Calculated properties

According to DFT-r2SCAN, Ca5 Si3 in I4/mcm, #140 (anion: Si) has an energy of hydrolysis to SiH4 of -2.97 eV per H₂O. At the DFT-r2SCAN level, Ni1 Si64 in R-3m, #166 (anion: Si) shows an energy of hydrolysis to SiH4 of -1.74 eV per H₂O. At the DFT-r2SCAN level, fluorite-type CoSi2 in Fm-3m (anion: Si) shows an energy of hydrolysis to SiH4 of -1.49 eV per H₂O.